First-principles data

Bi2SeO6(110) surface in Ccce, d_slab = 8.0 Å
functional: DFT-PBEsol
E_vac − E_CBM: 4.0 eV

BeHgS2(100) surface in Pna2_1, d_slab = 9.6 Å
functional: HSE12s
E_vac − E_CBM: 3.9 eV

CdZn4Te5(010) surface in Cm, d_slab = 8.7 Å
functional: DFT-r2SCAN
E_vac − E_CBM: 3.3 eV

BiAlTe3(010) surface in P2_1/m, d_slab = 8.3 Å
functional: DFT-HSE06
E_vac − E_CBM: 4.0 eV